Computed values

SiCl adsorbed on Rh(211), 1.07 nm² surface supercell by optB88-vdW//rev-vdW-DF2 (remark: the surface itself rearranges) -> mean formation energy per adsorbate (11.2 per nm², against SiH4(g), HCl(g) and H2(g)) -2.37 eV